formula & symmetry & functional & result \\
\hline
orthorhombic Ga$_{4}$CuNiSc$_{2}$ & Amm2 & DFT (r2SCAN) & quadrupole coupling size (Cu) 13.6 MHz; highest NQR line (Cu) 6.81 MHz \\
monoclinic RhCoRbCl$_{6}$ & C2 & r2SCAN+U+rVV10 & quadrupole coupling size (Co) 85.8 MHz; highest NQR line (Co) 18.4 MHz; field gradient Vzz (Rh) 1.04 ×10²¹ V/m²; field gradient's asymmetry (Rh) 0.16 \\
TaNiSe3 & Ama2 & r2SCAN+rVV10 & quadrupole coupling size (Ta) 703 MHz; highest NQR line (Ta) 143 MHz \\
orthorhombic MgTi$_{2}$O$_{10}$P$_{2}$ & Fdd2 & DFT (r2SCAN) & quadrupole coupling size (Ti) 57.8 MHz; highest NQR line (Ti) 12.2 MHz; field gradient Vzz (P) -3.30 ×10²¹ V/m²; field gradient's asymmetry (P) 0.93 \\
tetragonal Ir$_{4}$NiCo$_{4}$ & I4/mmm & DFT (r2SCAN) & quadrupole coupling size (Ni) 1.22 MHz; highest NQR line (Ni) 0.610 MHz \\
monoclinic MnI$_{2}$·2H$_{2}$O & C2/m & r2SCAN+U+rVV10 & quadrupole coupling size (O) 10.1 MHz; highest NQR line (O) 2.85 MHz; field gradient Vzz (H) 3.84 ×10²¹ V/m²; field gradient's asymmetry (H) 0.14; quadrupole coupling size (H) 0.265 MHz; highest NQR line (H) 0.208 MHz \\
orthorhombic Li$_{2}$OHI & Pnma & DFT (r2SCAN) & quadrupole coupling size (O) 7.73 MHz; highest NQR line (O) 2.32 MHz; field gradient Vzz (H) 4.27 ×10²¹ V/m²; field gradient's asymmetry (H) 0.00; quadrupole coupling size (H) 0.295 MHz; highest NQR line (H) 0.221 MHz \\
La6CoPtIn2 & P-1 & DFT (r2SCAN) & quadrupole coupling size (In) 68.1 MHz; highest NQR line (In) 11.1 MHz \\
trigonal TiTlSbO$_{6}$ & P312 & DFT (r2SCAN) & quadrupole coupling size (O) 4.81 MHz; highest NQR line (O) 1.28 MHz \\
tetragonal Cu$_{3}$NiLa$_{2}$Ge$_{4}$ & P$\bar{4}$m2 & DFT (r2SCAN) & quadrupole coupling size (Ni) 2.08 MHz; highest NQR line (Ni) 1.04 MHz \\
Ca2CuZn3Al4 & P-4m2 & DFT (r2SCAN) & quadrupole coupling size (Cu) 4.09 MHz; highest NQR line (Cu) 2.04 MHz \\
monoclinic C$_{18}$H$_{10}$F$_{8}$N$_{2}$O$_{2}$ & C2/c & r2SCAN+rVV10 & quadrupole coupling size (N) 4.00 MHz; highest NQR line (N) 3.03 MHz \\
tetragonal SnCaBaBr$_{6}$ & P4$_{2}$nm & r2SCAN+rVV10 & quadrupole coupling size (Ca) 0.642 MHz; highest NQR line (Ca) 0.137 MHz; field gradient Vzz (Sn) -1.39 ×10²¹ V/m²; field gradient's asymmetry (Sn) 0.04 \\
Fe6CoAl & P4/mmm & DFT (r2SCAN) & quadrupole coupling size (Al) 0.177 MHz; highest NQR line (Al) 0.053 MHz \\
ThCr2Si2-type Co$_{2}$SrSi$_{2}$ & - & DFT (r2SCAN) & quadrupole coupling size (Co) 34.2 MHz; highest NQR line (Co) 7.34 MHz; field gradient Vzz (Si) 3.27 ×10²¹ V/m²; field gradient's asymmetry (Si) 0.00 \\
hexagonal GaPd$_{2}$Ca & P6$_{3}$/mmc & DFT (r2SCAN) & quadrupole coupling size (Pd) 54.7 MHz; highest NQR line (Pd) 16.4 MHz; field gradient Vzz (Ga) 9.95 ×10²¹ V/m²; field gradient's asymmetry (Ga) 0.00; quadrupole coupling size (Ga) 41.2 MHz; highest NQR line (Ga) 20.6 MHz \\
orthorhombic ordered MgGa$_{2.5}$Al$_{0.5}$ & Pbam & DFT (r2SCAN) & quadrupole coupling size (Al) 1.52 MHz; highest NQR line (Al) 0.439 MHz \\
K2LiPuCl6 & P21/c & r2SCAN+U & quadrupole coupling size (Li) 0.028 MHz; highest NQR line (Li) 0.014 MHz \\
monoclinic Ni$_{2}$CoCa$_{4}$C$_{5}$ & C2/m & DFT (r2SCAN) & quadrupole coupling size (Ni) 34.3 MHz; highest NQR line (Ni) 17.4 MHz \\
monoclinic MnN$_{2}$Br$_{2}$ & C2/m & r2SCAN+rVV10 & quadrupole coupling size (N) 5.67 MHz; highest NQR line (N) 4.26 MHz; field gradient Vzz (Br) -2.84 ×10²¹ V/m²; field gradient's asymmetry (Br) 0.11; quadrupole coupling size (Br) 21.2 MHz; highest NQR line (Br) 10.6 MHz \\
tetragonal Al$_{2}$AuCuS$_{4}$ & I$\bar{4}$2m & DFT (r2SCAN) & quadrupole coupling size (Al) 3.64 MHz; highest NQR line (Al) 1.09 MHz; field gradient Vzz (S) -4.77 ×10²¹ V/m²; field gradient's asymmetry (S) 0.60; quadrupole coupling size (S) 8.00 MHz; highest NQR line (S) 4.23 MHz \\
tetragonal Ga$_{3}$ZnIr$_{4}$La$_{2}$ & P$\bar{4}$m2 & DFT (r2SCAN) & quadrupole coupling size (Zn) 1.24 MHz; highest NQR line (Zn) 0.372 MHz \\
trigonal Zr$_{3}$IBr$_{7}$ & P3m1 & r2SCAN+rVV10 & quadrupole coupling size (I) 188 MHz; highest NQR line (I) 56.3 MHz \\
trigonal BaZrP$_{2}$O$_{8}$ & P$\bar{3}$ & DFT (r2SCAN) & quadrupole coupling size (Zr) 21.6 MHz; highest NQR line (Zr) 6.47 MHz; field gradient Vzz (P) -3.12 ×10²¹ V/m²; field gradient's asymmetry (P) 0.00 \\
1T-tantalum disulfide & P$\bar{3}$m1 & r2SCAN+rVV10 & quadrupole coupling size (S) 1.61 MHz; highest NQR line (S) 0.807 MHz \\
rhombohedral strontium hexafluorozirconate & R$\bar{3}$m & DFT (r2SCAN) & quadrupole coupling size (Zr) 29.9 MHz; highest NQR line (Zr) 8.96 MHz; field gradient Vzz (F) -3.22 ×10²¹ V/m²; field gradient's asymmetry (F) 0.55 \\
tetragonal AuCrTi$_{2}$ & P4/mmm & DFT (r2SCAN) & quadrupole coupling size (Cr) 15.9 MHz; highest NQR line (Cr) 7.94 MHz \\
hexagonal Al$_{3}$Cu$_{2}$PdSc$_{3}$ & P$\bar{6}$2m & DFT (r2SCAN) & quadrupole coupling size (Pd) 105 MHz; highest NQR line (Pd) 31.4 MHz; field gradient Vzz (Cu) 4.62 ×10²¹ V/m²; field gradient's asymmetry (Cu) 0.00; quadrupole coupling size (Cu) 24.6 MHz; highest NQR line (Cu) 12.3 MHz \\
trigonal RuRhNiO$_{6}$ & P$\bar{3}$1c & r2SCAN+U & quadrupole coupling size (O) 2.61 MHz; highest NQR line (O) 0.719 MHz \\
tetragonal Al$_{2}$GaPd$_{6}$ & P4$_{2}$/mnm & DFT (r2SCAN) & quadrupole coupling size (Al) 3.00 MHz; highest NQR line (Al) 0.865 MHz \\
monoclinic CrNaK$_{2}$Br$_{6}$ & P2$_{1}$/c & r2SCAN+U+rVV10 & quadrupole coupling size (Na) 0.257 MHz; highest NQR line (Na) 0.140 MHz; field gradient Vzz (Cr) 0.34 ×10²¹ V/m²; field gradient's asymmetry (Cr) 0.73; quadrupole coupling size (Cr) 1.22 MHz; highest NQR line (Cr) 0.665 MHz \\
Gd2Ni2Sn & Cmmm & DFT (r2SCAN) & quadrupole coupling size (Ni) 25.6 MHz; highest NQR line (Ni) 13.2 MHz; field gradient Vzz (Sn) -11.4 ×10²¹ V/m²; field gradient's asymmetry (Sn) 0.64 \\